Computed values

We ran ωB97M-V//ωB97X-D3(BJ) on e + Si(SiCl₃)Cl₂ → SiCl₃ + SiCl₂+ + 2e (dissociative ionization, gas phase) (remark: not checked against measurements) and found that its thermodynamic energy threshold E_thr at 0 K is 11.04 eV. When the gas-phase ion-pair formation e⁻ + BCl(NEt2) → B(NEt2)⁺ + Cl⁻ + e⁻ is calculated with B2GP-PLYP-D3(BJ)//ωB97X-D3(BJ) (remark: not checked against measurements), the thermodynamic energy threshold E_thr at 0 K is 8.15 eV.